DFT results

## CH3N3O2S in P-1, at 1.5 GPa
HSE06+D3(BJ) results
computed direct band gap: 5.807 eV

## BaEr₂PdO₅ (barium erbium palladium oxide) in Immm, no. 71
PBEsol+SOC results
magnetic moment per atom: 0.5 μ_B/atom

## Ni-Al-Sn compound Ni₉AlSn₂ in P4/mmm, no. 123
DFT (r2SCAN) results
atomic volume: 12 Å³/atom

## Ba₂Zn₂PSbO in Cm, no. 8
SevenNet-0+D3(BJ) (machine-learned potential) results
remark: doubtful: it relaxed to a cell whose proportions differ from the given one's by over 8%
atomic volume: 24 Å³/atom

## Ni2AuZn in P4/mmm, at 5 GPa
MVS results
average DOS within approximately ±0.2 eV of the Fermi level: 0.809 states/eV per atom
Fermi velocity averaged over the Fermi surface: 2.999 10⁵ m/s
spin polarization around the Fermi energy: -72.68 %
maximum local spin moment: 0.339 μ_B

## Lu-Pt-Pd-Ga compound Lu₂Pt₃PdGa₂ in P3m1, no. 156
hybrid DFT (HSE06) results
computed band-gap energy: 0.0 eV

## MgZn₅S₆ (magnesium zinc sulfide) in C222, no. 21, -3% uniaxial strain parallel to [001]
mBJ results
hole effective mass (harmonic mean over directions): 0.652 mₑ
median of the energy distribution of optical transitions: 7.878 eV

## Cs-Sr-Bi compound CsSrBi in P4/nmm, no. 129
DFT (PBEsol) results
computed band-gap energy: 0.8 eV

## Kr in Fm3̄m, no. 225
r2SCAN+D3(BJ) results
computed band-gap energy: 8.1 eV
observed: Kr (solid): band gap = 11.6 eV (ionization to conduction band bottom)

## In₂Ga₅PSb₆ in R3m, no. 160, +2.4% uniaxial strain parallel to [0001]
DFT (r2SCAN) results
⟨ε⊥⟩: -0.470 %

## L12 CoPt₃
PET-OMat-S (machine-learned potential) results
formation energy: -0.1 eV per atom

## TiPt8 in I4/mmm
MS1 results
average DOS within approximately ±0.2 eV of the Fermi level: 0.905 states/eV per atom